[PET-MAD-S 1.6 (machine-learned potential)] simple cubic tin: GH = 24.92 GPa, Hill-averaged Young's modulus = 63.09 GPa, single-crystal elastic constant C11 = 106.6 GPa, single-crystal elastic constant C12 = 14.15 GPa, single-crystal elastic constant C44 = 16.05 GPa; vs experiment: Sn (I41/amd): Young's modulus = 53.94 GPa (polycrystal, 298 K); Sn (body-centred tetragonal, I41/amd): shear modulus = 19 GPa
[DFT (PBE)] GeSi5C6 (space group P3m1, No. 156), -4.5% biaxial strain in the (0001) plane, other dimensions held: strain energy per atom = 85.97 meV/atom, ⟨σ∥⟩ (tension positive) = -31.28 GPa
[DFT-LDA] Mg2GeSiN4 (space group Pc, No. 7), +2% uniaxial strain along [100]: hole conductivity effective mass (directional harmonic mean) = 1.614 mₑ, strain energy per atom = 3.579 meV/atom, tension-positive uniaxial stress = 5.399 GPa
[DFT-LDA] Tl2TeCl6 (space group Fm-3m, No. 225): me* = 0.42 mₑ
[r2SCAN meta-GGA] TiMoN2 (space group P-6m2, No. 187): E_f = -1.17 eV atom⁻¹
[MACE-MPA-0 (machine-learned potential)] SnGeSeTe (space group R3m, No. 160), +1% uniaxial strain along [0001] (remark: without LO-TO splitting): highest Γ-point phonon frequency = 170 1/cm
[DFT-LDA] ScN (scandium nitride) (space group P6_3/mmc, No. 194), -0.75% biaxial strain in the (0001) plane: length of lattice vector a = 3.632 angstrom, lattice constant c = 4.430 angstrom, D_calc = 3.869 g/cm^3, average nearest-neighbor distance = 2.097 angstrom, minimum first-shell distance around Sc = 2.097 angstrom, d_max from Sc to its first coordination shell = 2.215 angstrom; vs experiment: unstrained ScN (phase not stated): density = 4.21 g/cm³ (theoretical density, cubic)
[DFT-LDA] tetragonal Ba122 (space group I4/mmm, No. 139), +1.2% biaxial strain in the (001) plane: average DOS within approximately ±0.2 eV of the Fermi level = 0.604 states/eV per atom
[DFT (PBEsol)] MgS (space group P63mc): length of lattice vector a = 4.010 angstrom, lattice constant c = 12.96 angstrom, D_calc = 2.074 g/cm^3, average nearest-neighbor distance = 2.446 angstrom, minimum first-shell distance around S = 2.444 angstrom, d_max from S to its first coordination shell = 2.454 angstrom; vs experiment: MgS (Fm-3m): density = 2.7 g/cm³
[DFT (PBEsol)] Hf4CN2 (space group I-4m2), -2.4% biaxial strain in the (100) plane (remark: doubtful): strain energy per atom = 21.33 meV/atom
[DFT (PBE)] ScBi2FeO6 (space group R3), -1.5% uniaxial strain along [0001] (remark: not the ground state): calculated band-gap energy = 1.10 eV
[PBE+D3(BJ)] Al2NP (space group R3m, No. 160), -1% biaxial strain in the (0001) plane: atomic volume = 14.6 Å3/atom
[r2SCAN meta-GGA] Al4SbAs3 (space group P-43m, No. 215), -0.75% biaxial strain in the (001) plane: calculated minimum vertical band gap = 1.077 eV
[MACE-MPA-0 (machine-learned potential)] ZrTi7Si8 (space group Pmmm, No. 47), +2% uniaxial strain along [100]: strain energy per atom = 0.771 meV/atom, tension-positive uniaxial stress = 0.897 GPa
[MACE-MPA-0 (machine-learned potential)] layered LCO, +2% biaxial strain in the (0001) plane: strain energy per atom = 6.917 meV/atom, ⟨σ∥⟩ (tension positive) = 6.092 GPa
[PBE+D3(BJ)] demicheleite-(Br) (bismuth sulfobromide) (space group Pnma, No. 62): me* = 0.39 mₑ
[PBE+D4] BiSbSe3 (space group R3m): single-crystal elastic constant C44 = 32.39 GPa
[PET-OMat-S (machine-learned potential)] Zr3Si3N8 (space group R3): single-crystal elastic constant C44 = 80.82 GPa, polycrystalline Poisson's ratio ν (Hill average) = 0.286, polycrystalline P-wave velocity = 7.276 km s⁻¹, isotropic aggregate VS = 3.982 km s⁻¹, Debye temperature (elastic) = 576.6 K
[revTPSS] TiSi3Ge4 (space group P-43m, No. 215): calculated minimum vertical band gap = 0.647 eV
[DFT (PBE)] Ga2Te3 (gallium(III) telluride), 2D form, on the lattice of In2Te3: average DOS within approximately ±0.2 eV of the Fermi level = 0.705 states/eV per atom
[DFT (PBE)] Tl3SbTe3 (space group R3m): atomic volume = 37.9 Å3/atom
[PBE+D3(BJ)] Ta2NbTe6 (space group Cm, No. 8), +0.75% biaxial strain in the (100) plane: d_max from Nb to its first coordination shell = 2.897 angstrom, lattice strain Δd/d0 of the (100) planes = -0.746 %
[HSE03] Pb3S2Te (space group I4/mmm, No. 139): calculated minimum vertical band gap = 0.278 eV
[HSE03] Ta2Mo2O11 (space group R-3m, No. 166), at 2 GPa: calculated band-gap energy = 3.79 eV